Calculated properties

orthorhombic TiNi6Al [Pmm2]; PET-OMat-S (machine-learned potential); shear modulus (Hill average) 65.82 GPa; Young's modulus (Hill average) 176.2 GPa; Poisson's ratio (Hill average) 0.339; longitudinal speed of sound in a polycrystal 5.928 km/s; transverse speed of sound in a polycrystal 2.926 km/s; elastic Debye temperature 432.9 K
monoclinic Pb5Ge4Si7 [Pm], [010]–[001] shear strain: +1.8%; r2SCAN; mean distance to the nearest neighbour 2.505 Å; shortest distance from Pb to its first shell of neighbours 2.596 Å; longest distance from Pb to its first shell of neighbours 3.517 Å
orthorhombic Pb4SSe3 [Cmmm]; M06-SX; theoretical smallest direct gap 0.916 eV
orthorhombic Ti2Mo5Co [Pmmm], [100] axis strained uniaxially by +3%; PBEsol; net moment 0.10 μB/atom